Calculated properties

RhTe2 [Pnnm], (100) surface, 13.5 Å film
functional: revPBE
remark: doubtful: it includes the strain energy of another functional's geometry
γ_surf: 0.76 J/m^2

rock-salt SrSe [No. 225], (110) facet, 6.6 Å film
functional: r2SCAN
γ_surf: 0.87 J/m^2

intermetallic AuCu3 [No. 166], (11-20) facet, 4.0 Å film
functional: PBEsol
γ_surf: 1.50 J/m^2

RbAuO2 [Cmcm], (100) surface, 7.1 Å film
functional: PBEsol
γ_surf: 0.21 J/m^2

InAl2Sb3 (indium aluminum antimonide) [No. 156], (11-20) facet, 9.0 Å film
functional: PBEsol+D3
remark: doubtful: it includes the strain energy of another functional's geometry
γ_surf: 0.68 J/m^2

TaVP2 (tantalum vanadium phosphide) [No. 44], (010) facet, 9.9 Å film
functional: PET-OMat-S (machine-learned potential)
γ_surf: 2.54 J/m^2

CuSc2GeN4 [No. 187], (11-20) facet, 8.5 Å film
functional: vdW-DF
remark: doubtful: it includes the strain energy of another functional's geometry
γ_surf: 0.83 J/m^2

intermetallic Ta2Mo [No. 69], (001) facet, 20.4 Å film
functional: PW91
remark: doubtful: it includes the strain energy of another functional's geometry
γ_surf: 2.46 J/m^2